crystal	space group	case	theory	remark	change in rigid work of separation per Cr atom relative to the pure crystal [eV]	peak cohesive stress in unrelaxed cleavage, approximated by the stress at r2SCAN's peak-stress opening [GPa]	relative change in peak traction compared with the pure crystal, estimated at the r2SCAN peak opening [%]
Cu	Fm-3m, cubic	(111) cleavage with Cr replacing Cu atoms at the fracture plane, 4.52 Cr per nm² or 1 per 4 primitive cells of the plane, neutral cell, cut between atomic planes 2.06 Å apart	r2SCAN+rVV10 on r2SCAN geometries	not checked against measurements	-0.02	23.9	-0.8